Computed values

Within DFT-r2SCAN, orthorhombic La$_{2}$Rh$_{3}$Au$_{4}$ (Fmmm) is found to have a ρλ along the worst axis of 23.1 ×10⁻¹⁶ Ω m² and a current spin polarization of 21 %.
Within r2SCAN+rVV10, La4AsTe2S (P2/m) is found to have a ρλ along the worst axis of 43.7 ×10⁻¹⁶ Ω m².
hexagonal Zr$_{2}$TiAl$_{3}$ (P6$_{3}$/mmc) was studied in DFT-r2SCAN, where its ρλ along the worst axis equals 27.5 ×10⁻¹⁶ Ω m² and its current spin polarization equals 30 %.
orthorhombic Sc$_{6}$PtAu$_{5}$ (Immm) was studied in DFT-r2SCAN, where its ρλ along the worst axis equals 13.3 ×10⁻¹⁶ Ω m².
Ca2Au4Zn3Sn (P-4m2) was studied in DFT-r2SCAN, where its ρλ along the worst axis equals 27.8 ×10⁻¹⁶ Ω m².
Within DFT-r2SCAN, hexagonal CaPd$_{3}$Pt$_{2}$ (P6/mmm) is found to have a ρλ along the worst axis of 13.7 ×10⁻¹⁶ Ω m².
orthorhombic MgRh$_{6}$Al$_{5}$ (Immm) was studied in DFT-r2SCAN, where its ρλ along the worst axis equals 27.1 ×10⁻¹⁶ Ω m².
Within DFT-r2SCAN, tetragonal BaMgZn$_{2}$Al (I$\bar{4}$m2) is found to have a ρλ along the worst axis of 18.6 ×10⁻¹⁶ Ω m² and a current spin polarization of 17 %.
Within DFT-r2SCAN, tetragonal Ta$_{3}$W (P4/mmm) is found to have a ρλ along the worst axis of 5.51 ×10⁻¹⁶ Ω m².
rhombohedral Sc$_{2}$CSb (R$\bar{3}$m) was studied in DFT-r2SCAN, where its ρλ along the worst axis equals 116 ×10⁻¹⁶ Ω m².
Within r2SCAN+rVV10, monoclinic AuSn$_{3}$P (P2$_{1}$/m) is found to have a ρλ along the worst axis of 31.5 ×10⁻¹⁶ Ω m².
Within DFT-r2SCAN, orthorhombic Y$_{2}$NiRuZn (Imm2) is found to have a ρλ along the worst axis of 21.2 ×10⁻¹⁶ Ω m².